Calculated properties

[LDA] NbMoGa6 (space group P4/mmm, #123) (remark: doubtful: it includes the strain energy of another functional's geometry): ΔH_f = -0.24 eV atom⁻¹
[r²SCAN] HfTi2Cr2N5 (space group R3m), R3m order with 10% unlike pairs (remark: not the ground state): net magnetization = 0.55 μB per atom